We ran PET-OMAD-S (machine-learned potential) on ordered Cd₀.₅Zn₀.₅Te [Pmc2₁] and found that its cell volume per atom is 31.0 Å3/atom.
When S substituting for C in Ta2CN [P-6m2] (1 in 8) is calculated with HSE06, the electronic density of states near the Fermi level (within about 0.4 eV) is 0.359 states/eV per atom.
We ran r2SCAN on TiMo₃(010) [P2₁/m] (8.8 Å film) and found that its average nearest-neighbor distance is 2.625 Å, its slab thickness between the outermost nuclei is 6.585 Å and its smallest interatomic separation is 2.574 Å.
When ordered AlP₀.₈As₀.₂(010) [Cm] (3.9 Å film) is calculated with HISS, the calculated electronic band gap is 3.30 eV.
When bulk As2Se3 (phase not stated) is measured, the smallest direct gap is 2.2 eV (single crystal, optical absorption and photoconduction). We ran HSE06+D3 on a sheet of As2Se3 [P-3m1] (1 layer) and found that its calculated smallest valence-to-conduction band gap at the same k-point is 1.476 eV and its hole effective mass (harmonic mean over directions) is 0.458 m0.
When Pb₂CdS₃(001) [Immm] (18.2 Å film) is calculated with HSE06, the calculated electronic band gap is 1.16 eV.
We ran PET-OMat-S (machine-learned potential) on Ag substituting for Pt in LaPtAs [P63/mmc] (1 in 8) and found that its energy of substitution is 1.36 eV.
We ran PBEsol on CaCo₂P₂(100) [I4/mmm] (7.6 Å film) and found that its γ_surf is 1.54 J m⁻².
We ran r2SCAN on Ba₂Ti₂O₅ [P4/mmm] and found that its electronic density of states near the Fermi level (within about 0.4 eV) is 0.370 states/eV per atom.
We ran r2SCAN on Li₂CdGeS₄ [Fmm2] and found that its effective mass of electrons is 0.27 m0.
When Ti-site Ta (Ta_Ti) in MgTiPd [P4/nmm] (1 in 8) is calculated with optB88-vdW (remark: doubtful: it includes the strain energy of another functional's geometry), the energy of substitution is 0.38 eV.
When Ba5CaSi12 [C2/m] (far pair) is calculated with mBEEF, the electronic density of states near the Fermi level (within about 0.4 eV) is 0.491 states/eV per atom.
We ran rVV10 on WNbSi₂P₂ [P4mm] and found that its electronic density of states near the Fermi level (within about 0.4 eV) is 0.304 states/eV per atom.
When InGa2AlPN3 [Cm] is calculated with r2SCAN, the cell volume per atom is 14.2 Å3/atom.
When TiWO₃ [C2/m] is calculated with PBEsol+DMFT, the largest persistent d-electron local moment in the paramagnet is 0.346 μ_B, the largest equal-time local magnetic moment of any d shell is 1.348 μ_B and the quasiparticle mass renormalisation is 1.399.
When neutral interstitial Al (Alᵢ) in Y₂Ni₃AlSi₄ [P4̄m2] (30-atom cell) is calculated with PBEsol, the electronic density of states near the Fermi level (within about 0.4 eV) is 0.296 states/eV per atom.
When a (100) film of SrMnSi (about 10 Å thick (on the ordered crystal's own axes), with Ba for the outermost Sr) is calculated with HSE12, the net magnetization is 1.13 μ_B/atom.
We ran MACE-MPA-0 (machine-learned potential) on HfCrSi(010) [Pnma] (5.1 Å film) and found that its γ_surf is 2.24 J m⁻².
We ran HSE06 on Sr substituting for Y (15-fold site) in Y5Si3 [P63/mcm] (1 in 20) and found that its energy of substitution is 1.22 eV.
We ran r2SCAN on a neutral Sb vacancy in Rb4Au2SbBi [Amm2] (32-atom cell) and found that its average outward movement of the atoms coordinating the defect site is -0.297 Å and its maximum displacement of a host atom from its unrelaxed position is 0.383 Å.
We ran PBEsol on Ni₅Zn₂As(100) [I4/mmm] (5.4 Å film) and found that its WF is 4.79 eV.
When P-site Ge (Ge_P) in HfP₂S₆ [Fdd2] (1 in 8) is calculated with PBEsol, the energy of substitution is 1.25 eV.
When vanadium-site Bi (Bi_V) in a sheet of TiV₂Se₆ (1 in 6) is calculated with PBEsol, the WF is 5.24 eV.
We ran r2SCAN on neutral Nb on the Fe site (Nb_Fe) in Nb₅Fe₄Si₄ [I4/m] (26-atom cell) and found that its average outward movement of the atoms coordinating the defect site is 0.114 Å and its maximum displacement of a host atom from its unrelaxed position is 0.205 Å.